compound & symmetry & case & theory & remark & result \\
\hline
GaP (gallium phosphide) & F-43m, No. 216 & interstitial copper atom at a (110)-oriented antiphase boundary, after an in-plane translation from the ideal structure, charge state +1, relative to its most stable bulk site & HSE06 on r2SCAN geometries (VASP) & not checked against measurements & relative energy of the site adjacent to 3 P and 2 Ga atoms at a distance of 1.6 Å from the middle of the fault 0.037 eV; E_site at d = 4.9 Å from the fault center (next to 4 P) -0.023 eV \\
decomposition of chemisorbed or physisorbed CH3CHCHC(CH3)O to surface-bound CH3CCHC(CH3)O and H on Al/Ni-terminated NiAl(110) & - & - & harmonic transition-state theory on rev-vdW-DF2 & this method missed its lab check on barriers & log10 of the rate constant of the forward reaction in s⁻¹ at 200 °C 5.5; log10 of the rate constant of the forward reaction in s⁻¹ at 300 °C 6.9; log10 of the rate constant of the forward reaction in s⁻¹ at 400 °C 7.9; log10(k_rev/s⁻¹) at 300 °C, per site at unit coverages 8.7; log10 of the probability of reaction per surface impingement from the gas at 300 °C -1.0 \\
gas-phase dissociation Mo(EtCp)2H → Mo(EtCp)2 + H & - & - & PBE0-D3(BJ)//ωB97X-D3(BJ) & not checked against measurements & bond dissociation energy D_0 2.58 eV \\
the aqueous cleavage of the Si-O bond of SiF3-OSi(CH3)3 (a cluster model of a silylated oxide or low-k film) by H3PO4 & - & 3 further explicit waters, etchant at 1 mol/L, associative path & PBE0-D3(BJ)/SMD//B3LYP-D4 & this method missed its lab check & ΔG of the reactant complex vs. separated reactants (25 °C) 32.4 kJ mol⁻¹; first transition-state free energy referenced to the reactants at infinite separation (silicon–oxygen bond formation, 25 °C) 37.9 kJ mol⁻¹; relative Gibbs energy of intermediate 1 (adduct, 25 °C, separated reactants = 0) 23.1 kJ mol⁻¹; Gibbs free energy change ΔG on going from the separated reactants to the second TS (Si–O bond formation) at 25 °C 40.7 kJ mol⁻¹; ΔG of the second intermediate vs. separated reactants (adduct, 25 °C) 32.0 kJ mol⁻¹; relative free energy ΔG of the adduct INT3 at 25 °C with the separated reactants as reference 30.1 kJ mol⁻¹ \\
β-gallium oxide & - & sulfur interstitial migration, path: the lowest for long-range travel along one line, charge +2 & HSE & a rival form or path lies close; not checked against measurements & ΔVm (> 0 if the migration barrier rises under compression) -4.3 Å3; strain derivative of the migration barrier for biaxial strain in the (001) plane (tensile positive) 166 meV/%; strain sensitivity of the diffusion (migration) barrier, ∂Em/∂ε, uniaxial stress along [100], tension positive 67 meV/% \\
Si(100) 2×1 with both atoms of every dimer bearing one Cl, and F in place of 1.7 Cl per nm² & - & removal of one surface atom as SiF2(g), 1.18 nm² surface cell & HSE06//r2SCAN+rVV10 & not checked against measurements; an upper bound & energy of removal at the most favourable site found, using surface ligands where any are needed 4.87 eV \\
gas-phase dissociative ionization e⁻ + MeCpH → MeCp⁺ + H + 2 e⁻ & - & parent molecule: 1-methylcyclopentadiene & PBE0-D3(BJ)//ωB97X-D3(BJ) & a ground state's spin is unsure & thermodynamic threshold energy at 0 K 11.16 eV \\
bare, unpassivated amorphous InGaZnO4 & - & surface O atom (bonded to Ga, Zn and In; 2.6 Å below the adsorbate-free surface's top heavy atom) beside intact adsorbed RuCp2, adsorbate coverage of 0.86 per nm² & r2SCAN ΔSCF on r2SCAN+rVV10 geometries & its lab check passed, but had no case like this; one small patch, and a learned potential made the glass; a bond of the surface opens & BE(O 1s) relative to E_vac of the surface prior to adsorption (single-line experimental calibration) 535.97 eV; O 1s relative binding energy (substrate line set to zero) -0.06 eV; O 1s CLS in the initial-state approximation, relative to the substrate peak 0.01 eV; final-state component of the O 1s CLS (referenced to the substrate line) -0.07 eV \\
gas-phase dissociative ionization e⁻ + Y(iPr-fmd)2 → Y(iPr-fmd) + iPr-fmd⁺ (rearranged) + 2 e⁻ & - & iPr-fmd: N,N'-diisopropylformamidinato & ωB97M-V//ωB97X-D3(BJ) & not checked against measurements & thermodynamic threshold energy at 0 K 10.24 eV \\
Al-substituted rutile TiO2 (16-f.u. supercell, 2 Al_Ti, 1 oxygen vacancy) & - & lowest-energy ordering sampled, (101) thin film, 50% of the misfit with SnO2 accommodated elastically, P1 structure, undistorted rutile axes & GGA-PBEsol & not checked against measurements; the rutile cell can't hold a distortion that may lower it; for one orientation of the dopants; undoped rutile TiO2 comes out much too soft; includes local shifts around the defects & mean polar displacement Δ_Ti along a 0.011 Å; mean Ti polar displacement along the b axis 0.022 Å; mean Ti polar displacement along the c axis 0.060 Å \\
gaseous CoCl2(AsH3)⁺ & - & quintet, cation of: (arsine)dichlorocobalt & ωB97X-D3(BJ) & a ground state's spin is unsure & Hirshfeld atomic charge of Co 0.48 e; q_Hirshfeld per Cl atom 0.00 e; Hirshfeld charge on the arsine ligand 0.53 e; spin population (Hirshfeld) of the cobalt atom 2.90; Hirshfeld Nα − Nβ for each Cl atom 0.44; Hirshfeld spin population on the arsine ligand 0.21 \\
gaseous SnCl3(OEt) & - & name: trichloro(ethoxo)tin & ωB97X-D3(BJ) & - & maximum Cl-Sn-O angle 112 deg \\
Ta(NH)Cl5 adsorbed on N-terminated ε-TaN(10-11) & - & - & rev-vdW-DF2 & this method missed its lab check & formation energy ΔEf with respect to solid tantalum and gaseous HCl, NH3 and H2 -8.54 eV \\
bare W(110) versus amorphous Si3N4 with 4.3 NH2 and 4.3 NH per nm² & - & initial uptake of HfCl4 after the inhibitor 1,3-dimethylimidazol-2-ylidene (100 Pa; a layer with a one-molecule gap in each cell wherever it stays), precursor at 10 Pa & transition-state theory on r2SCAN+rVV10 (no better than guessing on published processes) & this method missed its lab check on sticking probabilities; first steps on ideal surfaces, not a film's selectivity; one patch of a glass that a learned potential made; the slab has a lower form; this approach missed its lab check on selectivity; uptake on Si3N4 may be too high; uptake on W(110) may be too high & log10 of the uptake rate ratio of W(110) to Si3N4 at 150 °C 0.0; log10 of the uptake rate ratio of W(110) to Si3N4 at 250 °C 0.0; log10 of the uptake rate ratio of W(110) to Si3N4 at 350 °C 0.0 \\
bare Ru(0001) & - & reaction RuCp2 → C10H9Ru* + H* (by C-H scission; RuCp2 = bis(cyclopentadienyl)ruthenium) at a full inhibitor layer of acetylacetone (enol) (bound by Hacac → C5H7O2* + ½ H2; 2.5 per nm²), 1.57 nm² cell, gas at 10 Pa & transition-state theory on rev-vdW-DF2//r2SCAN+rVV10 & not checked against measurements; assumes that the H is carried off; the inhibitors move aside, over an unknown barrier; with estimated vibrations & log10(r_net / s⁻¹) per site at 150 °C, competing reactions neglected -7.7; log10(r_net / s⁻¹) per site at 250 °C, competing reactions neglected -6.3; log10(r_net / s⁻¹) per site at 350 °C, competing reactions neglected -5.3 \\
amorphous SiBCN network in which 8% of the atoms are hydrogen (simulation cell Si28B24N54C8H10) & - & one H2O molecule, one amorphous cell, at the diffusion path's bottleneck, nearest atom 1.7 Å from its center in the gas-free matrix, minimum penetrant–matrix distance O–B 1.63 Å & transition-state theory on r2SCAN+rVV10 & not checked against measurements; the glass is a bond-switching model; for the intact gas, which may also react with the glass; the gas only turns or shifts at the saddle; uncertain by an order of magnitude or more; a real film may be far more permeable & log10 of that cell's dilute-gas permeability in mol/(m s Pa) at 200 °C -18.8; log10 of that cell's dilute-gas permeability in mol/(m s Pa) at 400 °C -17.9 \\
pair of neutral H and Ga atoms in vacuum & - & ΔE = E_pair − ΣE_atom, lowest electronic state identified & scalar-relativistic Hartree-Fock & not checked against measurements & interaction energy ΔE_int at 1.2 Å 0.193 eV; interaction energy ΔE_int at 1.3 Å -0.886 eV \\
F interstitial in amorphous In-Ga-Zn-O (In:Ga:Zn = 1:2:1) & - & site where it relaxes to a fluoride ion in charge state -1, F coordinated to two Ga atoms at 1.89 and 2.21 Å, EF at the CBM, relative to ½F2 & r²SCAN & a learned potential made the glass; not checked against measurements; one site in one model & formation energy at charge -1 -3.47 eV \\
Ge (Fd-3m) with Sb on 0.463% of the Ge sites (2.0×10²⁰ cm⁻³) & - & periodic array of neutral dopants, at the undoped r2SCAN lattice, no spin-orbit coupling, conduction band edge taken at L & TASK on r2SCAN geometries & the same calculation in HSE06 missed its lab check; the sampled k-points may miss some valleys & blue shift of the absorption edge of the undoped host at the same electron concentration in jellium 0.296 eV; conductivity effective mass of the undoped host with an equal electron concentration in jellium 0.140 m_0; unscreened ħω_p (undoped host, same electron count, jellium background) 1.41 eV \\
a-SiO2 slab with 4.1 surface OH per nm² & - & reaction O-H* + RuCpEt(CO)2 → O-Ru(C5H5)(CO)2* + C2H6 (RuCpEt(CO)2 = dicarbonyl(cyclopentadienyl)(ethyl)ruthenium), 1.45 nm² supercell & HSE06-D3(BJ)//r2SCAN+rVV10 & not checked against measurements; one patch of a glass that a learned potential made; the slab has a lower form & reaction energy with the products still adsorbed, referenced to the separated reactants -1.46 eV; reaction energy from the separated reactants to the separated products -1.27 eV; byproduct desorption energy, E_des 0.19 eV \\
wurtzite GaN & P63mc & Ti on Ga's site, in the growth that favours it most, with chemical potentials relative to the elements of -2.6 eV for Ti and 0 eV for Ga & r2SCAN with HSE06 band edges & not checked against measurements & defect formation energy at the valence band maximum (q = +1) -1.19 eV; formation energy with the Fermi level at midgap 0.42 eV \\
H2PO4⁻-promoted Si–O bond hydrolysis of the SiO2 cluster model Si(OSiH3)2(OH)-OSiH3 in water & - & 3 added explicit waters, c(etchant) = 1 mol/L, associative path instead of the lowest path located & ωB97M-V/SMD//B3LYP-D4 & this method missed its lab check & largest free energy barrier at 25 °C measured from the reactants or any preceding minimum 58.8 kJ mol⁻¹ \\
gas-phase TS for protolytic formation of WCl5I from WCl6 and HI with release of HCl & - & on the singlet surface & ωB97X-D3(BJ) & - & bond-breaking W···Cl distance 2.56 Å; MBO of the breaking W–Cl bond 0.69; bond-breaking H···I distance 1.73 Å; MBO of the breaking H–I bond 0.68; W-I distance (forming bond) 2.89 Å; Mayer's bond order for the nascent tungsten-iodine bond 0.68 \\
RuAl (ruthenium aluminide) & Pm-3m, No. 221 & off-stoichiometric, +0.2 at.% Ru & PBEsol + transition-state theory with r2SCAN vibrations & the same calculation in r2SCAN missed its lab check on diffusion in compounds; uses lower magnetic states in which it wasn't relaxed; a lower path may exist & local Arrhenius slope at 300 °C, as an activation energy, of the net-transport (not tracer) diffusivity of Al 4.02 eV; log10 of the mass-transport (non-tracer) diffusion coefficient of Al in cm²/s at 100 °C -59.3; log10 of the mass-transport (non-tracer) diffusion coefficient of Al in cm²/s at 300 °C -40.4; log10 of the mass-transport (non-tracer) diffusion coefficient of Al in cm²/s at 400 °C -35.1 \\